Computed values

compound & case & theory & remark & equilibrium charge state with EF = E_VBM of GaAs [e] & most stable defect charge when the Fermi energy is at the bottom of the GaAs conduction band [e] \\
\hline
interstitial hydrogen close to the interface between HfO2 and GaAs(110) & 0.2 Å into the GaAs from interface 2, the lower (110) face of GaAs against HfO2, bonded to 1 O at charge +1, bonded to 2 Hf at charge -1 & TASK & one site in one model; shallow levels aren't counted; its depth differs with its charge & 1 & -1 \\
H interstitial near the interface of pseudomorphic In0.5Ga0.5P with GaAs(001) & 0.4 Å into the GaAs from interface 1, bonded to 1 P at charge +1, bonded to 1 Ga at charge -1 & HSE06 & one site in one model; shallow levels aren't counted; its depth differs with its charge & 1 & -1 \\
V_As defect in the vicinity of the interface between Al2O3 and the Ga-terminated (001) surface of GaAs & 7.6 Å into the GaAs from interface 1, the upper cation-terminated (001) face of GaAs against Al2O3, at a site bonded to 4 Ga & TASK & one site in one model; shallow levels aren't counted; the defect moves or rebonds away from this site & 1 & -3 \\